DFT results

Q: What does TASK on r2SCAN+rVV10 geometries give for FE Hf₀.₅Zr₀.₅O₂(111) (Pca2_1) between (111)-oriented aluminum plates with no voltage across them (ferroelectric: ordered alloy, 6 cation layers, single domain, electrodes: FCC Al strained to the ferroelectric, interfaces: abrupt, polarization reference: cubic fluorite) (remark: not checked against measurements)?
A: The electric field across the film thickness (negative when opposing the polarisation) is 0.8 MV/cm.